According to LDA, Ir2Sb2TeS (P21) (remark: doubtful: it includes the strain energy of another functional's geometry) has an energy of mixing from IrSbTe and IrSbS in the P213 structure of 77.58 meV/atom.